Calculated properties

When C6H6 adsorbed on Si-terminated tetragonal WSi2(112) precovered with 14.5 Si per nm² (1.24 nm² cell) is calculated with r2SCAN+rVV10//rev-vdW-DF2 (remark: the same calculation in rev-vdW-DF2 missed its lab check on clean surfaces; the layer rearranges into a lower form than its reference; an adsorbed state may be short-lived; the search may have missed a lower arrangement of the layer), the adsorption energy E_ads (negative = bound) is -1.14 eV and the shift in adsorption energy vs. the clean surface (positive if weaker) is -0.02 eV.
We ran optB88-vdW//rev-vdW-DF2 on O2 adsorbed on Ru(0001) precovered with 9.8 CO per nm² (1.02 nm² cell) (remark: the same calculation in rev-vdW-DF2 missed its lab check on clean surfaces) and found that its adsorption energy E_ads (negative = bound) is -1.90 eV.
When SiH2Cl2 adsorbed on Si-terminated CoSi2(111) precovered with 4.0 (Cp) per nm² (1.49 nm² cell) is calculated with rev-vdW-DF2 (remark: this method missed its lab check on clean surfaces; the layer has a lower arrangement that the search missed), the adsorption energy E_ads (negative = bound) is -0.43 eV.
We ran optB88-vdW//rev-vdW-DF2 on SiH3CH3 on Me-amd-precovered Ni/Si-terminated NiSi(111) (1.9 Me-amd/nm²) (1.54 nm² cell, Me-amd: N,N'-dimethylacetamidinate) (remark: the same calculation in rev-vdW-DF2 missed its lab check on clean surfaces) and found that its adsorption energy E_ads (negative = bound) is -0.50 eV.
When SiCl4 adsorbed on Si-terminated IrSi(011) (axes b < a < c) precovered with 3.8 PF3 per nm² (1.57 nm² cell) is calculated with optB88-vdW//rev-vdW-DF2 (remark: the same calculation in rev-vdW-DF2 missed its lab check on clean surfaces), the adsorption energy E_ads (negative = bound) is -0.60 eV and the shift in adsorption energy vs. the clean surface (positive if weaker) is -0.06 eV.
We ran RPBE-D3//r2SCAN+rVV10 on PH3 adsorbed on bare InAs(110) (coverage 0.64 per nm², intact) (remark: the same calculation in r2SCAN+rVV10 missed its lab check) and found that its adsorption energy (negative if bound) is -0.52 eV.
When BF3 adsorbed on Rh(100) is calculated with rev-vdW-DF2 (remark: this method missed its lab check), the adsorption energy E_ads (negative = bound) is -0.20 eV and the ΔE_form with HF, BH3 and H2 gases as the energy reference is -4.35 eV.
We ran optB88-vdW//rev-vdW-DF2 on MoOF4 on the (110) surface of molybdenum precovered with 23.2 boron atoms per nm² (slab area 1.12 × 10⁻¹⁴ cm² per cell) (remark: the same calculation in rev-vdW-DF2 missed its lab check on clean surfaces) and found that its adsorption energy E_ads (negative = bound) is -0.69 eV.